HSE06 gives the (10-11) face of Sc2Hf3N4 in P-3m1 (film 10.8 angstroms in thickness) a calculated band gap of 0.0 eV.
rVV10 predicts that a two-dimensional (2D) nanosheet of ordered Hf0.5Zr0.5S2 in C2/c (2 monolayers) has a calculated band gap of 1.2 eV.
HSE12 predicts that Rb3HCl2 in P-3m1 has a calculated band gap of 4.6 eV.
HSE06 predicts that RhPt2Cu8 in C2/m has a calculated band gap of 0.0 eV.
BEEF-vdW gives a (010) slab of Sr4RhAg (approximately 14 Å thick, indexed in the unit cell of the ordered structure) a calculated band gap of 0.0 eV.
HSE06 gives the (100) face of TiNb5 in Cmmm (film 9.2 angstroms in thickness) a calculated band gap of 0.0 eV.
OFR2 gives Pd3Te2 in Cmcm a calculated band gap of 0.0 eV.
HSE06 gives the (10-11) face of Au2AgZn4 in R-3m (film 7.4 angstroms in thickness) a calculated band gap of 0.0 eV.